DFT results

| crystal | symmetry | system | method | remark | result |
|---|---|---|---|---|---|
| Zn2SeTe | P3m1 | at 0.5 GPa | r2SCAN | - | volume 25.4 Å³ per atom |
| AlGa$_2$InSb$_2$As$_2$ | Cm, No. 8 | - | PBEsol | - | volume 27.0 Å³ per atom |
| KTaO3 | Pm-3m | +1.2% shear strain between [110] and [001] | PBEsol | - | energy relative to the unstrained cell 0.567 meV/atom; shear stress 1.196 GPa |
| CoCaLiH$_6$ | F$\bar{4}$3m, No. 216 | (110) biaxial strain, ε = +1% | MACE-MPA-0 (machine-learned potential) | - | energy relative to the unstrained cell 0.509 meV/atom; mean in-plane stress, positive in tension 0.921 GPa |
| CrPt5 | P-62m | - | optB88-vdW | not the ground state | net moment 0.43 μB per atom |
| Mn$_3$CoFe$_2$ | P2/m, No. 10 | - | PBEsol | not the ground state; doubtful | volume 10.1 Å³ per atom |
| AlHfSe | P4/nmm, No. 129 | - | HSEsol+SOC | - | density of states within about 0.2 eV of the Fermi level 0.239 states/eV per atom |
| Er$_2$Ba$_2$O$_5$ | C2/m, No. 12 | - | HSE06 | - | net moment 0.67 μB per atom |
| AgZrMg$_4$ | P4/mmm, No. 123 | - | r2SCAN | - | calculated band gap 0.00 eV |
| Fr$_6$O$_2$IBr | P$\bar{6}$m2, No. 187 | - | r2SCAN+D3(BJ)-ATM | doubtful: it includes the strain energy of another functional's geometry | energy of mixing from Fr3OI and Fr3OBr in the P63/mmc structure 2.229 meV/atom |
| RbMgTlF4 | I4mm | - | mBEEF | - | mean electron mass 0.67 electron masses |
| MoSi2-type PdTi$_2$ | - | (110) biaxial strain, ε = -1.5% | r2SCAN | - | strain normal to the (110) plane 1.376 % |